Ga2AlAs3 in P1, neutral As-on-Al antisite (site 2 of 2), 24-atom cell
functional: GGA-PBE
average outward breathing displacement of the defect's nearest neighbours: 0.112 angstrom
greatest distance moved by any host atom: 0.153 angstrom

CaGaGe in P6_3/mmc, neutral missing germanium atom (VGe), 36-atom cell
functional: GGA-PBEsol
average outward breathing displacement of the defect's nearest neighbours: -0.317 angstrom
greatest distance moved by any host atom: 0.401 angstrom